formula  symmetry  case  theory  remark  result  experiment
tetragonal CaIr2In7  I4/mmm  -  r2SCAN meta-GGA  -  lattice constant a 4.588 Å; lattice constant c 21.64 Å; density 8.955 g/cm³; mean distance to the nearest neighbour 2.838 Å; shortest distance between two atoms 2.709 Å  -
ilmenite-type magnesium metasilicate  -  H_{O} center, sublattice concentration 1/42  r2SCAN meta-GGA  doubtful: the cell isn't fully relaxed  theoretical widest gap near the Fermi level 4.416 eV; theoretical gap between filled and empty levels 1.896 eV  undoped MgSiO3 (enstatite, Pbca): band gap = 8.8 eV (300 K, normal-incidence specular reflectance)